Simulation summary

Within r²SCAN+rVV10, a surface Hf atom (bonded to 6 O; 0.8 Å below the adsorbate-free surface's top heavy atom) beside intact adsorbed CO on bare monoclinic HfO2(001) (coverage 0.95 per nm²) (remark: the surface is metastable, as it has a lower form; a bond of the surface opens) is found to have a shortest Hf–O bond length of 2.02 Å and a largest bonded Hf–O distance of 2.29 Å.